Computed values

r²SCAN+rVV10//rev-vdW-DF2 gives the surface reaction AlF(ads) → Al(ads) + F(ads) on Mo(110) (remark: this method puts whole depositions too far uphill) a reaction energy E_rxn, non-interacting separate adsorbates of 0.62 eV.